Computed values

CrZnSF5 (P1, No. 1), Ga substituting for Zn (4-fold site), 1 in 4
functional: r²SCAN
energy of substitution: -0.89 eV

La3ZnO6 (Cmc2_1, No. 36), Al substituting for Zn, 1 in 4
functional: PBEsol
energy of substitution: -5.61 eV

Hf3S4Te2 (C2/m, No. 12), Bi substituting for Hf (5-fold site), 1 in 9
functional: r2SCAN+rVV10
remark: doubtful: it includes the strain energy of another functional's geometry
energy of substitution: 4.20 eV

Cu2ZnSnS4 (I-4), Bi substituting for S, 1 in 16
functional: PBEsol
energy of substitution: 2.25 eV

WAl5 (P6_322, No. 182), As substituting for Al (site 2 of 3), 1 in 40
functional: r²SCAN
remark: doubtful
energy of substitution: 1.05 eV

YSc2In3N6 (P4/mmm, No. 123), La substituting for Y, 1 in 4
functional: r²SCAN
energy of substitution: 2.30 eV

La2ZnN2 (I4/mmm, No. 139), P substituting for N, 1 in 10
functional: SevenNet-l3i5 (machine-learned potential)
energy of substitution: 0.54 eV

Ag3PS4 (Pmn2_1, No. 31), Rh substituting for P, 1 in 4
functional: PBEsol
energy of substitution: 1.56 eV

Rh5Pt7 (C2/m, No. 12), Ir substituting for Pt (next to 6 Pt and 6 Rh), 1 in 21
functional: PET-MAD-S 1.6 (machine-learned potential)
energy of substitution: 0.18 eV

KBS2 (R-3c, No. 167), Na substituting for K, 1 in 6
functional: HSE06
energy of substitution: 0.48 eV

Ir2AuZn3 (P4/mmm, No. 123), Mg substituting for Zn (next to 4 Au, 4 Ir and 6 Zn), 1 in 12
functional: r2SCAN+SOC
remark: doubtful: it includes the strain energy of another functional's geometry
energy of substitution: -0.53 eV

Ga3Al5P5Sb3 (Pmm2), Si substituting for Al (site 2 of 5), 1 in 10
functional: PBEsol+D3(BJ)
remark: doubtful: it includes the strain energy of another functional's geometry
energy of substitution: 1.11 eV

TaRu6Al5 (C2/m, No. 12), Au substituting for Ru (next to 7 Al, 6 Ru and 1 Ta), 1 in 18
functional: PBEsol
energy of substitution: -0.10 eV

CaAl2O4 (P2_1/m, No. 11), Rh substituting for Ca, 1 in 4
functional: r2SCAN+rVV10
energy of substitution: 7.63 eV

ordered Mg0.25Hg0.25Zn0.5S (I-42m, No. 121), Cu substituting for Hg, 1 in 4
functional: HSE06
energy of substitution: 0.96 eV

A15 Mo3Pt (Pm-3n), Ag substituting for Pt, 1 in 8
functional: PET-OMAD-S (machine-learned potential)
energy of substitution: 1.98 eV